Relaxed structures from a DFT study of Au on Si's site in SiGe (F-43m)

They can include metastable forms and reference structures, such as a clean host or a free molecule. Learned potentials proposed many of the starting structures, and made any amorphous part.

A periodic cell (AuGe108Si107, charge -2, net moment 1 μB), relaxed in HSE06:
216
Lattice="-0.0001 0 -16.6403 16.6402 0 0.0001 0 -16.6402 0" pbc="T T T"
Ge 0.059 -16.587 -16.581
Ge 13.807 -13.921 -16.582
Si 6.933 -15.254 -15.255
Si 4.157 -12.484 -15.262
Si 9.707 -12.479 -15.25
Si 15.212 -12.514 -15.259
Si 1.368 -9.735 -15.272
Si 6.934 -9.702 -15.255
Si 12.481 -9.719 -15.256
Si 4.151 -6.938 -15.257
Si 9.715 -6.93 -15.257
Si 15.253 -6.934 -15.26
Si 6.932 -4.166 -15.255
Si 1.384 -4.149 -15.256
Si 12.498 -4.133 -15.272
Si 4.159 -1.389 -15.25
Si 9.709 -1.384 -15.262
Si 15.294 -1.354 -15.259
Si 1.438 -15.271 -15.202
Si 12.428 -15.237 -15.202
Ge 13.865 -16.637 -13.876
Ge 0.001 -13.871 -13.876
Ge 5.547 -13.866 -13.867
Ge 2.768 -11.099 -13.872
Ge 8.319 -11.091 -13.869
Ge 13.878 -11.094 -13.861
Ge 5.543 -8.319 -13.869
Ge 11.099 -8.323 -13.873
Ge 16.638 -8.33 -13.877
Ge 2.767 -5.545 -13.873
Ge 8.323 -5.548 -13.869
Ge 13.868 -5.538 -13.877
Ge 5.547 -2.777 -13.869
Ge 11.098 -2.769 -13.872
Ge 16.628 -2.774 -13.861
Ge 8.319 -0.002 -13.867
Ge 2.814 -16.637 -13.826
Ge 11.052 -13.871 -13.826
Si 4.186 -15.253 -12.454
Si 9.68 -15.255 -12.454
Si 15.253 -15.254 -12.485
Si 1.378 -12.484 -12.483
Si 6.933 -12.478 -12.482
Si 12.476 -12.479 -12.481
Si 4.155 -9.709 -12.485
Si 9.709 -9.706 -12.483
Si 15.248 -9.7 -12.475
Si 1.383 -6.938 -12.489
Si 6.933 -6.934 -12.482
Si 12.482 -6.93 -12.489
Si 4.157 -4.162 -12.483
Si 9.711 -4.159 -12.485
Si 15.258 -4.168 -12.475
Si 1.39 -1.389 -12.481
Si 6.933 -1.39 -12.482
Si 12.488 -1.384 -12.483
Ge 2.773 -13.866 -11.093
Ge 8.307 -13.865 -11.081
Ge 13.867 -13.867 -11.096
Ge 0 -11.089 -11.093
Ge 5.544 -11.093 -11.097
Ge 11.095 -11.091 -11.093
Ge 2.771 -8.319 -11.098
Ge 8.32 -8.321 -11.095
Ge 13.867 -8.312 -11.093
Ge -0.001 -5.556 -11.094
Ge 5.546 -5.547 -11.095
Ge 11.095 -5.548 -11.098
Ge 2.771 -2.777 -11.093
Ge 8.322 -2.775 -11.097
Ge 13.866 -2.779 -11.093
Ge -0.001 -0.001 -11.096
Ge 5.559 -0.003 -11.081
Ge 11.093 -0.002 -11.093
Si 1.385 -15.254 -9.707
Si 6.933 -15.254 -9.707
Si 12.481 -15.254 -9.707
Si 4.158 -12.478 -9.707
Si 9.708 -12.478 -9.707
Si 15.253 -12.479 -9.707
Si 1.386 -9.702 -9.706
Si 6.933 -9.708 -9.707
Si 12.48 -9.702 -9.708
Si 4.158 -6.934 -9.707
Si 9.708 -6.934 -9.707
Si 15.253 -6.934 -9.707
Si 1.385 -4.166 -9.708
Si 6.933 -4.159 -9.707
Si 12.48 -4.166 -9.706
Si 4.158 -1.39 -9.707
Si 9.708 -1.39 -9.707
Si 15.253 -1.389 -9.707
Ge -0.001 -13.867 -8.319
Ge 5.559 -13.865 -8.333
Ge 11.093 -13.866 -8.321
Ge 2.771 -11.091 -8.321
Ge 8.322 -11.093 -8.318
Ge 13.866 -11.089 -8.321
Ge -0.001 -8.312 -8.321
Ge 5.546 -8.321 -8.32
Ge 11.095 -8.319 -8.317
Ge 13.867 -5.556 -8.321
Ge 2.771 -5.548 -8.317
Ge 8.32 -5.547 -8.32
Ge 0 -2.779 -8.321
Ge 5.544 -2.775 -8.318
Ge 11.095 -2.777 -8.321
Ge 2.773 -0.002 -8.321
Ge 8.307 -0.003 -8.333
Ge 13.867 -0.001 -8.319
Si 4.186 -15.255 -6.961
Si 9.68 -15.254 -6.961
Si 15.253 -15.254 -6.93
Si 1.39 -12.479 -6.934
Si 6.933 -12.478 -6.933
Si 12.488 -12.484 -6.932
Si 4.157 -9.706 -6.931
Si 9.711 -9.709 -6.929
Si 15.258 -9.7 -6.94
Si 1.384 -6.93 -6.925
Si 6.933 -6.934 -6.933
Si 12.483 -6.938 -6.925
Si 4.155 -4.159 -6.929
Si 9.709 -4.162 -6.931
Si 15.248 -4.168 -6.94
Si 1.378 -1.384 -6.932
Si 6.933 -1.39 -6.933
Si 12.476 -1.389 -6.934
Ge 11.052 -16.637 -5.588
Ge 2.814 -13.871 -5.588
Ge 16.628 -11.094 -5.554
Ge 13.878 -2.774 -5.554
Ge 0.001 -16.637 -5.538
Ge 8.319 -13.866 -5.547
Ge 13.865 -13.871 -5.538
Ge 5.547 -11.091 -5.545
Ge 11.098 -11.099 -5.542
Ge 2.767 -8.323 -5.541
Ge 8.323 -8.319 -5.546
Ge 13.868 -8.33 -5.537
Ge 5.543 -5.548 -5.546
Ge 11.099 -5.545 -5.541
Ge 16.638 -5.538 -5.537
Ge 2.768 -2.769 -5.542
Ge 8.319 -2.777 -5.545
Ge 5.547 -0.002 -5.547
Si 6.933 -15.254 -4.16
Si 12.428 -15.271 -4.212
Si 1.438 -15.237 -4.212
Si 4.159 -12.479 -4.164
Si 9.709 -12.484 -4.153
Si 15.294 -12.514 -4.156
Si 1.385 -9.719 -4.159
Si 6.932 -9.702 -4.16
Si 4.151 -6.929 -4.158
Si 9.715 -6.938 -4.158
Si 15.253 -6.934 -4.154
Si 6.934 -4.166 -4.16
Si 12.481 -4.149 -4.159
Si 4.157 -1.384 -4.153
Si 9.707 -1.389 -4.164
Si 15.212 -1.354 -4.155
Si 12.498 -9.735 -4.142
Si 1.368 -4.133 -4.143
Ge 2.764 -16.637 -2.775
Ge 13.807 -16.587 -2.833
Ge 0.059 -13.921 -2.833
Ge 5.545 -13.867 -2.773
Ge 11.102 -13.871 -2.775
Ge 2.779 -11.094 -2.762
Ge 8.319 -11.089 -2.774
Ge 13.88 -11.147 -2.761
Ge 5.547 -8.312 -2.773
Ge 11.103 -8.33 -2.772
Ge 16.636 -8.331 -2.77
Ge 8.319 -5.556 -2.773
Ge 2.763 -5.538 -2.772
Ge 13.87 -5.537 -2.77
Ge 5.547 -2.779 -2.774
Ge 11.087 -2.774 -2.762
Ge 16.627 -2.721 -2.761
Ge 8.322 -0.001 -2.773
Si 4.156 -15.254 -1.387
Si 9.711 -15.254 -1.387
Au 15.253 -15.255 -1.387
Si 1.382 -12.514 -1.428
Si 6.933 -12.479 -1.387
Si 4.166 -9.7 -1.392
Si 9.7 -9.7 -1.382
Si 15.253 -9.731 -1.387
Si 1.38 -6.934 -1.387
Si 6.933 -6.934 -1.387
Si 12.486 -6.934 -1.387
Si 4.166 -4.168 -1.382
Si 9.7 -4.168 -1.392
Si 15.253 -4.136 -1.387
Si 6.933 -1.389 -1.387
Si 12.484 -1.354 -1.428
Si 12.484 -12.514 -1.346
Si 1.382 -1.354 -1.346
Ge 11.102 -16.637 0.001
Ge 2.764 -13.871 0.001
Ge 8.322 -13.867 -0.001
Ge 5.547 -11.089 0
Ge 11.087 -11.094 -0.012
Ge 16.627 -11.147 -0.013
Ge 2.763 -8.33 -0.002
Ge 8.319 -8.312 -0.001
Ge 13.87 -8.331 -0.004
Ge 5.547 -5.556 -0.001
Ge 11.103 -5.538 -0.002
Ge 16.636 -5.537 -0.004
Ge 2.78 -2.774 -0.012
Ge 8.319 -2.779 0
Ge 13.88 -2.721 -0.014
Ge 5.545 -0.001 -0.001

A periodic cell (AuGe108Si107, charge -1), relaxed in HSE06:
216
Lattice="-0.0001 0 -16.6403 16.6402 0 0.0001 0 -16.6402 0" pbc="T T T"
Ge 13.852 -2.773 -16.632
Ge 5.561 0 -16.632
Ge 2.872 -2.658 -16.542
Ge 16.541 -0.115 -16.542
Si 1.355 -15.318 -15.265
Si 6.943 -15.246 -15.255
Si 4.139 -12.517 -15.274
Si 9.709 -12.468 -15.254
Si 15.258 -12.497 -15.259
Si 1.386 -9.706 -15.264
Si 6.919 -9.713 -15.259
Si 12.494 -9.7 -15.258
Si 4.155 -6.916 -15.259
Si 9.704 -6.945 -15.254
Si 15.274 -6.896 -15.274
Si 12.47 -4.166 -15.255
Si 1.418 -4.094 -15.265
Si 9.706 -1.386 -15.253
Si 12.474 -15.252 -15.248
Si 6.939 -4.161 -15.248
Si 4.255 -1.374 -15.158
Si 15.158 -1.399 -15.158
Ge 8.325 -16.637 -13.864
Ge 0.007 -13.885 -13.872
Ge 5.544 -13.869 -13.87
Ge 11.091 -13.858 -13.868
Ge 2.77 -11.107 -13.883
Ge 8.315 -11.088 -13.869
Ge 13.875 -11.097 -13.876
Ge 0.003 -8.306 -13.883
Ge 5.538 -8.316 -13.876
Ge 11.098 -8.325 -13.869
Ge 8.322 -5.555 -13.868
Ge 2.765 -5.528 -13.872
Ge 13.869 -5.544 -13.87
Ge 11.088 -2.776 -13.864
Ge 16.631 -2.773 -13.852
Ge 2.782 0 -13.852
Ge 13.806 -16.634 -13.807
Ge 5.607 -2.779 -13.807
Si 15.248 -15.252 -12.474
Si 4.158 -15.246 -12.471
Si 9.708 -15.248 -12.48
Si 1.382 -12.482 -12.485
Si 6.929 -12.478 -12.484
Si 12.483 -12.475 -12.484
Si 4.155 -9.713 -12.494
Si 9.706 -9.706 -12.481
Si 15.258 -9.7 -12.494
Si 1.39 -6.931 -12.485
Si 6.93 -6.938 -12.484
Si 12.484 -6.935 -12.484
Si 4.165 -4.161 -12.474
Si 9.705 -4.165 -12.48
Si 15.255 -4.167 -12.471
Si 1.386 -1.386 -12.473
Si 6.968 -1.381 -12.446
Si 12.445 -1.392 -12.446
Ge -0.001 -16.637 -11.09
Ge 5.549 -16.637 -11.089
Ge 11.078 -16.635 -11.078
Ge 2.774 -13.856 -11.089
Ge 8.317 -13.863 -11.096
Ge 13.868 -13.858 -11.091
Ge 0.001 -11.086 -11.102
Ge 5.545 -11.088 -11.099
Ge 11.094 -11.093 -11.094
Ge 2.772 -8.327 -11.101
Ge 8.319 -8.32 -11.094
Ge 13.868 -8.325 -11.099
Ge -0.001 -5.557 -11.089
Ge 5.545 -5.555 -11.091
Ge 11.096 -5.55 -11.096
Ge 2.774 -2.776 -11.09
Ge 8.335 -2.778 -11.078
Ge 13.864 -2.776 -11.089
Si 1.386 -15.247 -9.707
Si 6.933 -15.248 -9.705
Si 12.48 -15.248 -9.708
Si 4.159 -12.468 -9.704
Si 9.706 -12.48 -9.707
Si 15.254 -12.468 -9.71
Si 1.386 -9.707 -9.707
Si 6.932 -9.706 -9.707
Si 12.481 -9.707 -9.707
Si 4.159 -6.945 -9.71
Si 9.706 -6.933 -9.707
Si 15.254 -6.945 -9.704
Si 1.386 -4.166 -9.707
Si 6.933 -4.165 -9.708
Si 12.48 -4.165 -9.705
Si 4.161 -1.386 -9.707
Si 9.706 -1.386 -9.707
Si 15.252 -1.386 -9.707
Ge 2.774 -16.637 -8.324
Ge 8.335 -16.635 -8.335
Ge 13.864 -16.637 -8.325
Ge -0.001 -13.856 -8.325
Ge 5.545 -13.858 -8.323
Ge 11.096 -13.863 -8.317
Ge 2.772 -11.086 -8.312
Ge 8.319 -11.093 -8.32
Ge 13.868 -11.088 -8.315
Ge 0.001 -8.327 -8.313
Ge 5.545 -8.325 -8.315
Ge 11.094 -8.32 -8.32
Ge 2.774 -5.557 -8.325
Ge 13.868 -5.555 -8.323
Ge 8.317 -5.55 -8.317
Ge -0.001 -2.776 -8.324
Ge 5.549 -2.776 -8.325
Ge 11.078 -2.778 -8.335
Si 6.968 -1.392 -6.968
Si 12.445 -1.381 -6.968
Si 4.165 -15.252 -6.94
Si 9.705 -15.248 -6.934
Si 15.255 -15.246 -6.943
Si 1.39 -12.482 -6.929
Si 6.93 -12.475 -6.93
Si 12.484 -12.478 -6.93
Si 4.155 -9.7 -6.919
Si 9.707 -9.706 -6.933
Si 15.258 -9.713 -6.919
Si 1.382 -6.931 -6.929
Si 6.929 -6.935 -6.93
Si 12.483 -6.938 -6.93
Si 4.158 -4.166 -6.943
Si 9.708 -4.165 -6.934
Si 15.248 -4.161 -6.94
Si 1.386 -1.386 -6.941
Ge 5.607 -16.634 -5.607
Ge 2.782 -2.773 -5.562
Ge 13.806 -2.779 -5.607
Ge 16.631 0 -5.561
Ge 11.088 -16.637 -5.549
Ge 2.765 -13.885 -5.542
Ge 8.322 -13.858 -5.546
Ge 13.869 -13.869 -5.544
Ge 0.003 -11.107 -5.531
Ge 5.538 -11.097 -5.538
Ge 11.098 -11.088 -5.545
Ge 2.77 -8.306 -5.531
Ge 8.315 -8.325 -5.545
Ge 13.875 -8.316 -5.538
Ge 11.091 -5.555 -5.546
Ge 0.007 -5.528 -5.542
Ge 5.544 -5.544 -5.544
Ge 8.325 -2.776 -5.549
Si 4.255 -1.399 -4.255
Si 15.158 -1.374 -4.256
Si 6.939 -15.252 -4.166
Si 12.47 -15.246 -4.158
Si 4.155 -12.497 -4.155
Si 9.704 -12.468 -4.159
Si 1.386 -9.706 -4.15
Si 6.919 -9.7 -4.155
Si 12.494 -9.713 -4.155
Si 9.709 -6.945 -4.159
Si 15.258 -6.916 -4.155
Si 6.943 -4.167 -4.158
Si 12.474 -4.161 -4.166
Si 9.707 -1.386 -4.161
Si 1.418 -15.319 -4.149
Si 15.274 -12.517 -4.139
Si 4.139 -6.896 -4.139
Si 1.355 -4.095 -4.149
Ge 16.541 -2.658 -2.872
Ge 2.872 -0.115 -2.872
Ge 8.323 -16.637 -2.774
Ge 0.018 -13.935 -2.756
Ge 5.542 -13.885 -2.766
Ge 11.088 -13.856 -2.774
Ge 2.768 -11.107 -2.768
Ge 8.312 -11.086 -2.772
Ge 13.883 -11.107 -2.77
Ge 0.005 -8.306 -2.768
Ge 5.53 -8.306 -2.77
Ge 11.101 -8.327 -2.772
Ge 8.325 -5.557 -2.774
Ge 2.755 -5.478 -2.756
Ge 13.871 -5.528 -2.766
Ge 5.561 -2.773 -2.782
Ge 11.09 -2.776 -2.774
Ge 13.852 0 -2.782
Si 4.149 -15.318 -1.418
Si 15.264 -15.319 -1.355
Si 9.707 -15.247 -1.387
Si 1.386 -12.511 -1.387
Si 6.929 -12.482 -1.391
Si 12.484 -12.482 -1.383
Si 4.15 -9.707 -1.387
Si 9.707 -9.707 -1.387
Si 15.263 -9.706 -1.387
Si 1.386 -6.902 -1.387
Si 6.929 -6.931 -1.383
Si 12.484 -6.931 -1.391
Si 9.707 -4.166 -1.387
Si 4.149 -4.094 -1.355
Si 15.264 -4.095 -1.418
Au 1.386 -1.387 -1.387
Si 6.94 -1.386 -1.387
Si 12.473 -1.386 -1.387
Ge 11.09 -16.637 0.001
Ge 2.755 -13.935 -0.018
Ge 8.325 -13.856 0
Ge 13.871 -13.885 -0.008
Ge 0.005 -11.107 -0.006
Ge 5.53 -11.107 -0.003
Ge 11.101 -11.086 -0.001
Ge 2.768 -8.306 -0.006
Ge 8.312 -8.327 -0.001
Ge 13.883 -8.306 -0.003
Ge 11.088 -5.557 0
Ge 0.018 -5.478 -0.018
Ge 5.542 -5.528 -0.008
Ge 8.323 -2.776 0.001

A periodic cell (AuGe108Si107, net moment 1 μB), relaxed in HSE06:
216
Lattice="-0.0001 0 -16.6403 16.6402 0 0.0001 0 -16.6402 0" pbc="T T T"
Ge 5.545 -0.006 -16.638
Ge 2.818 -2.714 -16.494
Ge 16.598 -0.056 -16.497
Si 6.932 -15.251 -15.259
Si 12.48 -15.256 -15.251
Si 4.15 -12.503 -15.267
Si 9.707 -12.474 -15.257
Si 15.26 -12.49 -15.257
Si 1.387 -9.706 -15.261
Si 6.927 -9.711 -15.259
Si 12.487 -9.702 -15.259
Si 4.154 -6.922 -15.256
Si 9.707 -6.938 -15.257
Si 15.265 -6.909 -15.268
Si 6.934 -4.157 -15.251
Si 12.482 -4.161 -15.259
Si 9.707 -1.386 -15.256
Si 1.385 -15.268 -15.22
Si 1.39 -4.144 -15.22
Si 4.223 -1.368 -15.167
Si 15.193 -1.405 -15.17
Ge 8.32 -16.638 -13.871
Ge 5.546 -13.867 -13.868
Ge 11.093 -13.861 -13.872
Ge 2.772 -11.101 -13.88
Ge 8.319 -11.09 -13.87
Ge 13.87 -11.095 -13.875
Ge 0.002 -8.311 -13.88
Ge 5.544 -8.317 -13.875
Ge 11.095 -8.323 -13.87
Ge 8.321 -5.552 -13.872
Ge 13.869 -5.545 -13.869
Ge 11.094 -2.774 -13.871
Ge 2.785 -16.632 -13.83
Ge 13.826 -16.632 -13.819
Ge -0.001 -13.862 -13.849
Ge 2.775 -5.551 -13.848
Ge 5.59 -2.78 -13.817
Ge 16.63 -2.78 -13.83
Si 4.169 -15.241 -12.459
Si 9.706 -15.249 -12.486
Si 15.248 -15.25 -12.468
Si 1.389 -12.471 -12.474
Si 6.933 -12.478 -12.484
Si 12.481 -12.476 -12.485
Si 4.159 -9.711 -12.493
Si 9.707 -9.706 -12.481
Si 15.255 -9.701 -12.493
Si 1.385 -6.941 -12.474
Si 6.934 -6.937 -12.485
Si 12.481 -6.935 -12.484
Si 4.166 -4.163 -12.468
Si 9.708 -4.163 -12.486
Si 15.246 -4.172 -12.46
Si 1.387 -1.386 -12.463
Si 6.96 -1.38 -12.454
Si 12.455 -1.392 -12.455
Ge 5.556 -16.636 -11.085
Ge 11.079 -16.635 -11.087
Ge 16.638 -16.636 -11.086
Ge 2.776 -13.853 -11.085
Ge 8.321 -13.863 -11.098
Ge 13.862 -13.857 -11.09
Ge -0.002 -11.082 -11.098
Ge 5.548 -11.089 -11.099
Ge 11.094 -11.093 -11.094
Ge 2.775 -8.33 -11.097
Ge 8.32 -8.32 -11.094
Ge 13.866 -8.324 -11.099
Ge 5.552 -5.556 -11.09
Ge 16.638 -5.559 -11.085
Ge 11.093 -5.549 -11.098
Ge 2.776 -2.776 -11.086
Ge 8.335 -2.777 -11.086
Ge 13.858 -2.776 -11.085
Si 1.387 -15.245 -9.707
Si 6.941 -15.247 -9.704
Si 12.473 -15.247 -9.711
Si 4.163 -12.467 -9.703
Si 9.707 -12.479 -9.707
Si 15.251 -12.467 -9.712
Si 1.387 -9.706 -9.707
Si 6.934 -9.706 -9.707
Si 12.48 -9.706 -9.707
Si 4.163 -6.946 -9.711
Si 9.707 -6.933 -9.707
Si 15.251 -6.946 -9.703
Si 1.387 -4.167 -9.707
Si 6.941 -4.165 -9.711
Si 12.473 -4.165 -9.704
Si 4.166 -1.386 -9.707
Si 9.707 -1.386 -9.707
Si 15.248 -1.386 -9.707
Ge 2.776 -16.636 -8.329
Ge 8.334 -16.635 -8.328
Ge 13.858 -16.636 -8.33
Ge 5.551 -13.857 -8.324
Ge 11.093 -13.863 -8.317
Ge 16.638 -13.853 -8.33
Ge 2.775 -11.082 -8.317
Ge 8.32 -11.093 -8.32
Ge 13.866 -11.088 -8.316
Ge -0.002 -8.33 -8.317
Ge 5.547 -8.324 -8.315
Ge 11.093 -8.32 -8.32
Ge 2.776 -5.559 -8.33
Ge 13.862 -5.555 -8.325
Ge 8.321 -5.549 -8.316
Ge 5.556 -2.776 -8.33
Ge 11.079 -2.777 -8.328
Ge 16.638 -2.776 -8.329
Si 15.245 -15.24 -6.956
Si 4.168 -4.172 -6.955
Si 1.387 -1.386 -6.952
Si 6.959 -1.393 -6.959
Si 12.453 -1.38 -6.96
Si 4.166 -15.25 -6.946
Si 9.708 -15.25 -6.928
Si 1.385 -12.471 -6.941
Si 6.933 -12.476 -6.929
Si 12.481 -12.477 -6.93
Si 4.159 -9.701 -6.921
Si 9.707 -9.706 -6.933
Si 15.255 -9.711 -6.922
Si 1.389 -6.941 -6.941
Si 6.933 -6.935 -6.93
Si 12.48 -6.936 -6.93
Si 9.706 -4.163 -6.928
Si 15.248 -4.163 -6.947
Ge 5.588 -16.632 -5.596
Ge 16.629 -16.632 -5.586
Ge 2.775 -13.862 -5.566
Ge -0.001 -5.551 -5.566
Ge 2.784 -2.78 -5.585
Ge 13.824 -2.78 -5.598
Ge 11.093 -16.638 -5.544
Ge 8.321 -13.861 -5.543
Ge 13.868 -13.867 -5.546
Ge 0.002 -11.101 -5.535
Ge 5.544 -11.096 -5.539
Ge 11.095 -11.09 -5.545
Ge 2.772 -8.311 -5.535
Ge 8.319 -8.323 -5.545
Ge 13.87 -8.317 -5.539
Ge 11.093 -5.552 -5.543
Ge 5.545 -5.545 -5.546
Ge 8.32 -2.774 -5.544
Si 1.388 -15.268 -4.195
Si 6.934 -15.256 -4.163
Si 12.482 -15.25 -4.156
Si 4.154 -12.49 -4.158
Si 9.707 -12.474 -4.158
Si 1.387 -9.706 -4.154
Si 6.927 -9.702 -4.155
Si 12.487 -9.71 -4.156
Si 9.707 -6.938 -4.158
Si 15.26 -6.922 -4.158
Si 6.932 -4.162 -4.156
Si 12.48 -4.156 -4.163
Si 1.384 -4.144 -4.195
Si 4.22 -1.406 -4.244
Si 9.707 -1.386 -4.159
Si 15.19 -1.367 -4.248
Si 15.264 -12.502 -4.147
Si 4.149 -6.909 -4.147
Ge 16.597 -2.713 -2.922
Ge 2.814 -0.057 -2.918
Ge 0.015 -13.907 -2.764
Ge 5.527 -13.894 -2.771
Ge 11.094 -13.863 -2.773
Ge 2.77 -11.1 -2.77
Ge 8.312 -11.094 -2.772
Ge 13.876 -11.102 -2.771
Ge 0.003 -8.312 -2.77
Ge 5.537 -8.31 -2.771
Ge 11.101 -8.319 -2.773
Ge 2.758 -5.504 -2.764
Ge 8.32 -5.549 -2.773
Ge 13.887 -5.519 -2.772
Ge 5.545 -2.766 -2.776
Ge 11.093 -2.773 -2.773
Ge 8.321 0.001 -2.773
Ge 13.869 -0.006 -2.777
Si 4.119 -15.32 -1.405
Si 9.707 -15.25 -1.387
Si 15.294 -15.319 -1.368
Si 1.387 -12.497 -1.387
Si 6.922 -12.491 -1.39
Si 12.492 -12.49 -1.385
Si 4.155 -9.706 -1.387
Si 9.707 -9.706 -1.387
Si 15.259 -9.706 -1.387
Si 1.387 -6.915 -1.387
Si 6.922 -6.922 -1.384
Si 12.492 -6.921 -1.39
Si 9.707 -4.162 -1.387
Si 4.12 -4.093 -1.367
Si 15.295 -4.092 -1.407
Au 1.387 -1.391 -1.386
Si 6.934 -1.386 -1.387
Si 12.48 -1.386 -1.387
Ge 2.758 -13.907 -0.01
Ge 8.32 -13.863 -0.001
Ge 13.886 -13.893 -0.003
Ge 0.003 -11.1 -0.004
Ge 5.538 -11.102 -0.003
Ge 11.101 -11.093 -0.002
Ge 2.77 -8.312 -0.004
Ge 8.313 -8.319 -0.002
Ge 13.877 -8.31 -0.003
Ge 0.016 -5.504 -0.01
Ge 5.528 -5.52 -0.002
Ge 11.094 -5.549 -0.002
Ge 8.321 -2.774 -0.001
Ge 13.869 -2.766 0.002
Ge 11.093 0.001 -0.001
